[PET-MAD-S 1.6 (machine-learned potential)] Pt4Ag2InGa intermetallic (P4/mmm), -2% biaxial strain parallel to (001): V/N = 16 A^3/atom
[SevenNet-0 (machine-learned potential)] C14H14F2N2OZn (P-1) (remark: doubtful: it includes the strain energy of another functional's geometry): formation energy = -0.3 eV/atom
[r2SCAN] Mg4RhPd2Ag intermetallic (R-3m), constrained to the Mg4RhNi2Ag lattice: average nearest-neighbor distance ⟨d_NN⟩ = 2.644 Å, ⟨d⟩ from the Pd site to its 14 NNs = 2.867 Å
[HSE06] cesium rubidium cadmium fluoride CsRb2CdF5 (Immm): strong-absorption onset (α = 10 μm⁻¹) = 7.803 eV, optical reflectance for 589 nm light = 3.542 %, optical constant n at 589 nm = 1.464, optical constant k at λ = 589 nm = 0.000, optical constant n at 193 nm = 1.584, optical constant k at λ = 193 nm = 0.000
[r2SCAN] tantalum hafnium oxide Ta3HfO8 (P2/c): formation energy = -2.8 eV/atom
[HSE06] trirutile CuTa2O6: total magnetic moment per atom = 0.1 μ_B/atom
[LDA] RbBiSTe (R3m): isotropic shear modulus μ (Hill approximation) = 20.83 GPa, polycrystalline Young's modulus (Hill) = 53.12 GPa, C11 = 69.07 GPa, C12 = 21.99 GPa, C13 = 27.80 GPa
[rev-vdW-DF2] Al2Si4Se11 (P-1): formation energy = -0.4 eV/atom
[HSE06] AlB2N2As (P3m1): calculated bandgap energy = 0.8 eV
[mBEEF] Ti2Fe2RhPdAl2 (P-4m2) (remark: doubtful: it includes the strain energy of another functional's geometry): formation energy = -0.8 eV/atom
[rev-vdW-DF2] GeBiSbTe4 (Cm): formation energy = -0.1 eV/atom
[DD-RSH-CAM] Ba2AuS2Br (R-3m): calculated bandgap energy = 4.5 eV